Calculated properties

We ran r2SCAN meta-GGA on Ir₂SbAsTe₂ (space group P2₁) and found that its shear modulus is 92 GPa and its modulus of elasticity in tension is 227 GPa.
We ran r2SCAN meta-GGA on CaMgIr₄B₄ (space group F222) and found that its shear modulus is 56 GPa and its modulus of elasticity in tension is 152 GPa.
We ran r2SCAN+rVV10 on SrMn₂P₂ (space group I4/mmm) and found that its shear modulus is 32 GPa and its modulus of elasticity in tension is 81 GPa.
When ZrTlB (space group P-6m2) is calculated with r2SCAN meta-GGA, the shear modulus is 60 GPa and the modulus of elasticity in tension is 152 GPa.
We ran DFT (PBE) on TmAu₃ (space group Pmma) and found that its shear modulus is 26.5 GPa and its modulus of elasticity in tension is 74 GPa.
We ran r2SCAN meta-GGA on NaPt6Zn4In (space group I4/mmm) and found that its shear modulus is 62 GPa.
When YCu₂GeSi (space group I4mm) is calculated with r2SCAN meta-GGA, the shear modulus is 71 GPa and the modulus of elasticity in tension is 178 GPa.
We ran DFT (PBE) on MgGa₄ (space group Cmmm) and found that its shear modulus is 9 GPa and its modulus of elasticity in tension is 25 GPa.
We ran r2SCAN+rVV10 on Cu₂PtCl₄F₂ (space group C2/m) and found that its shear modulus is 7 GPa and its modulus of elasticity in tension is 19 GPa.
We ran r2SCAN meta-GGA on Th₂Ni₂Sn (space group Cmmm) and found that its shear modulus is 35 GPa and its modulus of elasticity in tension is 94 GPa.
We ran r2SCAN+rVV10 on beta-MnO₂ and found that its shear modulus is 110 GPa and its modulus of elasticity in tension is 289 GPa.
When Mo₂Ni₄As₃ (space group Amm2) (no spin) is calculated with DFT (PBE), the shear modulus is 59 GPa and the modulus of elasticity in tension is 159 GPa.